Computed values

r²SCAN predicts that an In atom (neighbours O at 2.09, 2.10, 2.12, 2.14 and 2.18 Å; nearest metal Zn at 2.94 Å; 5.31 Å from the defect) at an O vacancy holding one H (charge 0; as H on metal; the missing O was bonded to 3 In and 1 Zn; nearest metals In at 1.8 Å, Zn at 2.2 Å, In at 2.5 Å, In at 2.7 Å and In at 2.8 Å) in InGaZnO4 in a low-density amorphous state at 5.53 g/cm³ (remark: a learned potential made the glass; it may ionize in a larger cell; this form is never the stable one in HSE06) has a net s spin on the atom (in its PAW sphere) of 0.005 electrons, a net p spin on the atom (in its PAW sphere) of 0.003 electrons and a net d spin on the atom (in its PAW sphere) of 0.001 electrons.
transition-state theory on HSE06-D3(BJ)//r2SCAN+rVV10 predicts that the reaction C-H* + RuO4 → C-(RuO4·H)* at a full inhibitor layer of (dimethylamino)trimethylsilane (bound by SiMe3(NMe2) + H* → SiC3H9* + C2H7N; 0.7 per nm²) on methyl-functionalized amorphous SiO2 (model of SiOCH) with 2.8 Si-CH3/nm² and 1.4 OH/nm² (1.45 nm² surface unit cell, gas-phase pressure of 10 Pa) (remark: not checked against measurements; one patch of a glass that a learned potential made; the slab may have a lower form; with estimated vibrations) has a Arrhenius activation energy of the reaction from the adsorbed state (250 °C) of 1.25 eV, a log10 of the rate constant of the reaction from the adsorbed state in s⁻¹ (250 °C) of -0.3, a log10 of the reverse rate constant in s⁻¹ (250 °C) of -8.1 and a log10 of the forward rate per site in s⁻¹, ignoring the reverse reaction (250 °C) of -5.9.
PBEsol on r2SCAN+rVV10 geometries gives a vacancy of O at the 180° domain wall on (100) in polar orthorhombic (Pca21) HfO2 (with the tetragonal pattern reversed and the polar layers in register, charge +2, defect at (0.25, 0.75, 0.25) of the non-polar parent's cell, 3-fold O site, one defect per 51 Å² of wall) (remark: not checked against measurements; uncorrected for its images' field, which can attract the wall) a size of its energy difference between the two domains of 0.001 eV.
HSE06 on r2SCAN+rVV10 geometries gives P42/nmc-phase Hf0.5Zr0.5O2 whose cation sites are 3.12% Sr and whose O sites are 1.56% vacant, the vacancies compensating the dopant (fully relaxed, single Zr16Hf15SrO63 SQS) (remark: not checked against measurements; the tetragonal cell is distorted, and is tetragonal only on average) a theoretical band gap (counting any defect levels) of 5.6 eV.
r2SCAN on r2SCAN+rVV10 geometries gives a C atom (bonded to H and 2 C, and to Ru of the surface; one of 2 alike) of intact adsorbed Mo(C6H6)2 on pristine ruthenium (0001) substrate (adsorbate coverage of 0.99 per nm²) (remark: partly dissociated, with a bond stretched by over 18%; at best metastable, as a reacted form is lower) a Bader charge of C (ground state) of -0.12 e, a Bader charge of C (with the core hole, counting its charge) of -1.19 e, an adsorbate's gain of Bader electrons with the core hole (which overstates the charge transfer) of 0.91 and a range of the initial-state C 1s shifts over the like atoms (highest less lowest) of 0.34 eV.